With HSE06, we obtain for rhombohedral Al3GaMg2O8 (R3m) a volume of 9.5 Å³ per atom.